At the r2SCANh level, cubic MnIn<sub>7</sub>Ga<sub>24</sub>N<sub>32</sub> (manganese indium gallium nitride) [P-43m, cubic] shows a volumetric mass density of 6.36 g/cc and an energy above the lowest-energy combination of other phases of 71 meV atom⁻¹. According to r2SCAN+rVV10, ZrTe3 [P21/m] has a volumetric mass density of 6.67 g/cc, an energy above the lowest-energy combination of other phases of -16 meV atom⁻¹, a cohesive energy E<sub>c</sub> of 4.20 eV per atom and a N(E<sub>F</sub>) of 0.30 per eV per atom. Experimentally, ZrTe3 (P21/m) has a density of 6970 kg/m³. According to r2SCAN+U, tetragonal K<sub>2</sub>Na<sub>4</sub>Fe<sub>2</sub>O<sub>5</sub> (potassium sodium iron oxide) [P4<sub>2</sub>/mnm, tetragonal] has a volumetric mass density of 2.86 g/cc and an energy above the lowest-energy combination of other phases of 17 meV atom⁻¹. At the r2SCAN+rVV10 level, Al2BiAs [P-4m2] shows a volumetric mass density of 5.21 g/cc, an energy above the lowest-energy combination of other phases of 77 meV atom⁻¹ and a cohesive energy E<sub>c</sub> of 3.50 eV per atom.